Calculated properties

* CrMn2Ga (Fm-3m), +2.4% biaxial strain in the (001) plane: PET-OMat-S (machine-learned potential) (remark: without LO-TO splitting) highest Γ-point phonon frequency 259 1/cm
* FePdNi4 (F-43m): r2SCAN (remark: doubtful) magnetic moment 1.0 μB/atom
* CaZn3Ge (I4mm): LDA (remark: doubtful: it includes the strain energy of another functional's geometry) formation energy per atom -0.3 eV/atom
* Ta5NbC3 (P3m1): PBEsol+DMFT maximum long-time d-shell magnetic moment in the paramagnetic phase 0.037 Bohr magnetons, highest instantaneous on-site magnetic moment of the d electrons 1.679 Bohr magnetons, m*/m_band 1.015